* AgIBr2 (C2/m), (100) surface, 11.0 Å film: GGA-PBEsol ionization potential (IP) 5.5 eV
* Mg2CdZnTe4 (No. 160), (11-20) surface plane, 4.5 Å thick: HISS ionization potential (IP) 6.5 eV
* KMnVF6 (No. 149), (11-20) surface plane, 10.9 Å thick: WC ionization potential (IP) 4.4 eV
* CdSn4Te5 (No. 79), (110) surface plane, 13.9 Å thick: r2SCAN meta-GGA ionization potential (IP) 4.3 eV
* double perovskite Ca2NiWO6, (010) surface plane, 8.3 Å thick: r2SCAN meta-GGA ionization potential (IP) 5.4 eV
* CaAl2Si2-type BaMg2As2 (No. 164), (11-20) surface plane, 6.7 Å thick: r2SCAN meta-GGA ionization potential (IP) 3.9 eV
* pseudobrookite Sc2TiO5, (001) surface plane, 10.0 Å thick: HSE06 hybrid DFT ionization potential (IP) 8.4 eV
* CdMn2Br6 (No. 162), nanosheet, 2-layer stack: HSE06 hybrid DFT ionization potential (IP) 7.4 eV
* Sr2ScO3Cl (P4/nmm), (100) surface, 10.2 Å film: r2SCAN meta-GGA ionization potential (IP) 4.5 eV
* RbK4F5, (110) film, about 11 Å thick ({321} on the underlying cubic axes), with Tl for the outermost K: GGA-PBEsol ionization potential (IP) 6.2 eV
* Cs2SrSn2Se4 (No. 12), (010) surface plane, 8.5 Å thick: r2SCAN meta-GGA (remark: doubtful: the cells may differ in a second way, such as a distortion that only some of them made, so their differences needn't come from the stated change) ionization potential (IP) 4.3 eV
* ScI3, Y substituting for Sc in a sheet, 1 in 8: N12-SX ionization potential (IP) 6.8 eV
* SnGeSeTe (R3m), (11-20) surface, 10.5 Å film: HSE06@PBE ionization potential (IP) 4.9 eV
* Mg2CdZn2Se5 (No. 160), (11-20) surface plane, 8.2 Å thick: HISS ionization potential (IP) 6.8 eV
* gamma-InSe (R3m), sheet, 2 layers: rev-vdW-DF2 ionization potential (IP) 5.8 eV
* Na2LiPSe4 (I-4), (100) surface, 3.6 Å film: PBEsol+D3(BJ) ionization potential (IP) 5.5 eV